{"compound": "β-Ga2O3", "space_group": "C2/m", "system": "Ca on Ga's site next to Li on Ga's site, in its lowest form at each charge", "method": "HSE06", "remark": "not checked against measurements", "(−2/−1) CTL above the VBM [eV]": 2.19, "pressure coefficient of the (-1/-2) charge transition level with respect to the valence band edge [meV/GPa]": 8, "pressure coefficient of EC − ε(-1/-2) [meV/GPa]": 38}